First-principles data

Compound; Symmetry; System; Functional; Remark; Result; experimental value
CoCuGaAs; Pmn21; -; DFT (PBE); -; lowest ω_opt(Γ) (< 0 if imaginary) 89.57 1/cm; -
SrCaRu2O6; No. 121; -; DFT (PBEsol); -; "ρ 6.104 g/cc; mean nearest-neighbour distance 2.067 Å; cell parameter a 5.425 Å; cell length c 7.872 Å; average bond length from Sr to its 12 closest atoms 2.755 Å; average bond length from Ca to its 12 closest atoms 2.745 Å"; -
Ga2Al3Sb5; No. 8; Sn on the Sb site (site 1 of 5), 1 in 15; PBE+D3(BJ); doubtful: it includes the strain energy of another functional's geometry; substitution energy 0.68 eV; -
Ru2Rh; C2/m; (001) surface, 12.3 Å film; DFT (PBEsol); -; surface formation energy 2.84 J/m2; -
Hf4TiS10; No. 2; neutral interstitial H, 30-atom cell, from the pure elements; DFT-LDA; doubtful: it includes the strain energy of another functional's geometry; ΔE_f -0.03 eV; -
CuAlH4(100) slab; No. 65; 8.8 Å film; MACE-MPA-0 (machine-learned potential); -; surface formation energy 0.71 J/m2; -
ScAl2In3N6; No. 10; -; PET-OMat-S (machine-learned potential); -; Debye temperature Θ_D from the average sound velocity 595.2 K; -
Pb3Sn2GeP6; P31m; -; PBE+D3(BJ); -; formation energy from the elements 0.12 eV atom⁻¹; -
In2AsSb(010) slab; No. 8; 8.5 Å film; DFT (PBE); -; work function Φ 4.28 eV; -
RuNi2AgAl4; R-3m; -; DFT (PBEsol); -; D(E) averaged from about 0.4 eV below to about 0.4 eV above E_F 0.315 states/eV per atom; -
hexagonal GaTe; P63/mmc; sheet, 2 layers; HSE06@PBE; -; ionization potential 5.17 eV; GaTe (C2/m): ionisation energy = 4.95 eV
rock-salt LuS; No. 225; -; rev-vdW-DF2; -; "D(E) averaged from about 0.4 eV below to about 0.4 eV above E_F 0.383 states/eV per atom; highest Γ-point phonon frequency of the simulation cell 306.3 1/cm"; -